With r²SCAN+rVV10 shifted to the HSE06 gap, we obtain for Ba₂In₅As₅ [Pnma] a static index of refraction (electronic only) of 3.59, an electronic contribution to the dielectric constant of 12.9, a refractive index n (λ = 589 nm) of 4.28, a zero-frequency electronic birefringence Δn(0) of 0.143, a birefringence Δn at 589 nm of 0.280 and an optical absorption edge at 1 μm⁻¹ (direct transitions only) of 1.05 eV.
Calculations on Hg3MnTe4 [P-43m] with r²SCAN+rVV10 shifted to the HSE06 gap yield a static index of refraction (electronic only) of 3.21, an electronic contribution to the dielectric constant of 10.3, a refractive index n (λ = 589 nm) of 3.82, an optical absorption edge at 1 μm⁻¹ (direct transitions only) of 0.84 eV, a calculated onset energy in excess of the band gap Eg of 0.04 eV and an optical absorption edge at 10 μm⁻¹ (direct transitions only) of 1.95 eV.